Simulation summary

When Cl atom loss from gaseous RhCl2 to form RhCl is calculated with CCSD(T)//ωB97X-D3(BJ) (remark: not checked against measurements), the 0 K bond dissociation energy is 3.18 eV.
We ran RPBE on a lone cobalt adatom on a pseudomorphic Ag monolayer film on Pt(111) (remark: the same calculation in r2SCAN+rVV10 missed its lab check on metal adatoms; the added element's arrangement is assumed) and found that its adsorption energy relative to the free atom (negative = bound) is -2.040 eV.
We ran r²SCAN+rVV10 on an F atom (bonded to Si, and to Al of the surface; F-Si 1.81 Å, F-surface Al 1.76 Å; one of 2 alike) of intact adsorbed SiF4 on amorphous Al2O3 with 7.2 F per nm² (coverage 0.90 per nm²) (remark: one small patch, and a learned potential made the glass; the surface is metastable, as it has a lower form; at best metastable, as a reacted form is lower; a bond of the surface opens) and found that its vertical position with respect to the top non-H surface atom prior to adsorption is -0.4 Å.
When N on O's site in amorphous In-Ga-Zn oxide (In:Ga:Zn = 1:3:2) (at an O site originally bonded to Ga at 1.82 Å, Ga at 1.83 Å, Zn at 1.99 Å) is calculated with DFT-HSE06 (remark: a learned potential made the glass; not checked against measurements, and a related check on crystals missed; the RPA puts such levels lower in energy; one site in one model), the (1+/1−) transition level below the conduction band is 1.23 eV.
When the reaction H* + H* → H2(g) (recombinative desorption) at facing atoms of two dimer rows (Ge-H and Ge-H) on otherwise unpassivated Si(001)-(2×1) (2.36 nm² simulation cell) is calculated with transition-state theory on RPBE//r²SCAN+rVV10 (remark: r2SCAN+rVV10 missed its lab check on barriers; a bare dimer is flat rather than buckled in some state; a state with two lone dangling bonds may have a lower, spin-polarized form), the log10 of the rate coefficient for crossing the barrier, in s⁻¹, at 400 °C is 1.4, the log10 of the rate coefficient for crossing the barrier, in s⁻¹, at 600 °C is 4.2, the log10 of the rate coefficient for crossing the barrier, in s⁻¹, at 800 °C is 6.0 and the log10 of the rate coefficient for crossing the barrier, in s⁻¹, at 1000 °C is 7.2.
We ran PBE0-D3(BJ)//ωB97X-D3(BJ) on the gas-phase dissociation Hmmp → CH3OCH2C(CH3)2 + OH (parent molecule: 1-methoxy-2-methyl-2-propanol) (remark: not checked against measurements) and found that its 0 K bond dissociation energy is 3.92 eV.
When interstitial H in amorphous In-Ga-Zn oxide (In:Ga:Zn = 3:2:1) (174-atom sample no. 2) is calculated with HISS (remark: a learned potential made the glass; not checked against measurements), the Ec − E(+1/-1) between the ground-state sites of the two charge states (q = -1: hydride only) is -0.67 eV and the depth of the thermodynamic transition level ε(+1/-1) below the CBM, using the most stable site for each charge is -0.11 eV.
When S at the Σ3 (112)[1-10] symmetric tilt grain boundary in fcc Cu (substituting for Cu, 6.39 solute atoms per nm²) is calculated with DFT-r2SCAN, the minimum S-Cu distance is 2.42 Å, the nearest-neighbor S-S distance (shortest) is 2.53 Å, the Bader charge of the S solute is -0.61 e and the additional expansion perpendicular to the boundary plane vs. the clean boundary is 0.31 Å.
We ran r²SCAN with HSE06 band edges on the Cl_{i} defect in zinc-blende ZnSe in No. 216 (remark: a lower state may be missing; a further charge may be stable) and found that its most positive thermodynamically stable charge state is 1 e and its lowest stable charge state is -1 e.
We ran DFT-PBEsol on the V_{Al} defect in NiAl3 in No. 62 (remark: the same calculation in r2SCAN missed its lab check on diffusion in compounds) and found that its migration barrier along the a axis is 0.56 eV, its Ea for diffusion ∥ a, including the formation energy, stoichiometric material at 300 °C is 2.15 eV, its activation energy for migration along [010] is 0.52 eV, its total diffusion barrier along the b axis including defect formation, at stoichiometry and 300 °C is 2.11 eV, its c-axis migration barrier is 0.34 eV and its activation enthalpy for diffusion parallel to c, ΔHf + ΔHm, at stoichiometry and 300 °C is 1.93 eV.
When MoO2Cl2 adsorbed on a full inhibitor layer of isopropanol (bound by iPrOH → C3H7O* + ½ H2; 3.9 per nm²), less one molecule per cell, on bare Mo(110) (1.54 nm² cell) is calculated with rev-vdW-DF2//r²SCAN+rVV10 (remark: not checked against measurements; the inhibitors move aside, over an unknown barrier), the molecular adsorption energy, E(surface + molecule) − E(surface) − E(molecule) is -4.03 eV.
We ran DFT-r2SCAN on the polar Pca2₁ phase of Hf0.5Zr0.5O2 with 6.25 cat.% Ti ((111) film under -3% biaxial strain, one quasirandom Hf15Zr15Ti2O64 supercell, lowest of the unconstrained polarization-reversal paths found, 32 f.u. reversed) (remark: not checked against measurements; the path passes a structure below both polar states) and found that its transition-state energy for polarization switching, relative to the initial polar state is 17.7 meV per formula unit.
We ran DD-r²SCAN on the Li_{Zn}–Zn_{Ga} center in indium gallium zinc oxide in No. 10 (cation-ordered supercell, global-minimum configuration found per charge state) (remark: the supercell may bias an open shell's anisotropy; not checked against measurements) and found that its lowest principal elastic dipole moment at charge -1 and EF = Ev (positive sign: defect expands the lattice) is 0.2 eV, its second-largest principal value of the elastic dipole tensor Pij at q = -1 with the Fermi level at the valence band edge (positive sign for expansion) is 2.4 eV and its elastic dipole tensor, max. principal value (q = -1, EF at VBM, > 0 for expansion) is 2.9 eV.
We ran HSE06 ΔSCF on r²SCAN+rVV10 geometries on a Hf atom (bonded to 4 F, and to 3 O of the surface) of intact adsorbed HfF4 on dried a-SiO2 with strained, exposed Si atoms and 1.4 free OH groups per nm² (adsorbed at a surface density of 0.69 × 10¹⁴ per cm²) (remark: not checked against measurements; one small patch, and a learned potential made the glass; the surface is metastable, as it has a lower form; partly dissociated, with a bond stretched by over 18%; at best metastable, as a reacted form is lower; less sure for a transition metal in a compound) and found that its Hf 4f7/2 chemical shift referenced to the hafnium atom bonded to 4 F in the free HfF4 molecule is -1.41 eV.
We ran r²SCAN-D4//PBE0-D3(BJ) on the gas-phase reaction Pt(MeCp)(CH3)3 → Pt(MeCp)(CH3) + C2H6 (remark: the same calculation in ωB97M-V missed its lab check on main-group barriers) and found that its ΔH‡_298 (single step) is 196.3 kJ mol⁻¹.
We ran r²SCAN-D4//ωB97X-D3(BJ) on gaseous Htriaz (name: 1,3-diisopropyltriazene) (remark: not checked against measurements; more diffuse functions might bind the anion more; the ion is at best metastable) and found that its vertical electron detachment energy of the anion is 0.18 eV.
When the reaction H* + H* → H2(g) (recombinative desorption) at neighbouring atoms of two dimers in one row (Si-H and Si-H) on 2×1 H/Si(001) surface with one Ga atom dimerized with the first atom (Ga with no H attached, in-plane cell area 2.36 nm2) is calculated with r²SCAN+rVV10 (remark: this method missed its lab check on barriers), the barrier height is 2.29 eV, the reverse reaction barrier relative to the adsorbed product state is 0.06 eV and the effective energy barrier including the desorption step (largest climb from any state to any later state) is 2.29 eV.
We ran r²SCAN with HSE06 band edges on the Cr_{i} defect in carbon in No. 227 (remark: a lower state may be missing) and found that its zero-phonon line for hole capture in charge state -1 is 3.80 eV, its relaxation energy for hole capture in charge state -1 is 0.14 eV, its average phonon energy for hole capture in charge state -1 is 120 meV, its HR factor S, lower limit (h⁺ capture, charge state -1) is 1.1, its classical barrier for nonradiative hole capture in charge state -1 is 24.51 eV and its emission linewidth at room temperature for hole capture by the -1 charge state is 0.30 eV.
When a two-atom system of uncharged C and Zn in free space (collision: head-on, energy: CM frame, electronic state: lowest found) is calculated with scalar-relativistic LDA (remark: not checked against measurements), the distance of closest approach at 1 eV is 1.425 Å, the distance of closest approach at 3 eV is 1.340 Å, the distance of closest approach at 10 eV is 1.175 Å, the distance of closest approach at 30 eV is 0.967 Å, the distance of closest approach at 100 eV is 0.722 Å and the distance of closest approach at 300 eV is 0.534 Å.
We ran r²SCAN-D4//ωB97X-D3(BJ) on the gas-phase dissociative electron attachment e⁻ + TaCl4(acac) → TaCl4⁻ + acac (acac: acetylacetonato) (remark: not checked against measurements; a ground state's spin is unsure) and found that its thermodynamic energy threshold E_thr at 0 K is 2.70 eV.
When an isolated slab with 6 metal-atom layers built from bulk antipolar Pbca HfO2 in the (100) orientation (1 adsorbed HF per face per 26 Å² surface unit cell, indices based on a 10.0 × 5.2 × 5.0 Å unit cell) is calculated with one-shot HSE06 on r²SCAN+rVV10 orbitals and geometries (remark: not checked against measurements), the specific surface energy (mean of both faces, relative to the crystal and free HF at 0 K) is 0.6 J/m², the E_form from bulk monoclinic P21/c and free molecular HF at 0 K is 208.0 meV per cation, the energy of the parent bulk crystal relative to the bulk monoclinic (P21/c) phase is 56.9 meV per cation and the E_ads per HF on the clean slab (negative if exothermic) is -2.307 eV.
When the reaction SiH3CH3(g) → SiH2CH3* + H* (dissociative adsorption; SiH2CH3 goes to the C atom and H to the Si atom) at the two atoms of one dimer (bare Si and bare C) on clean Si(001)-2×1 (2.36 nm² cell) is calculated with transition-state theory on rev-vdW-DF2//r²SCAN+rVV10 (remark: r2SCAN+rVV10 missed its lab check on barriers), the log10 k (s⁻¹) for barrier crossing from the adsorbed state, 800 °C is 11.2 and the log10 k (s⁻¹) for barrier crossing from the adsorbed state, 1000 °C is 11.3.
When the gas-phase dissociative ionization e⁻ + InMe2(NEt2) → InMe(NEt2) + CH3⁺ + 2 e⁻ is calculated with ωB97M-V//ωB97X-D3(BJ) (remark: not checked against measurements), the thermodynamic energy threshold E_thr at 0 K is 12.49 eV.
We ran r²SCAN-D4//PBE0-D3(BJ) on the gas-phase reaction ZnMe(NiPr2) → ZnHMe + iPrN=CMe2 (remark: not checked against measurements) and found that its ΔH^‡(298 K), single step is 149.0 kJ mol⁻¹.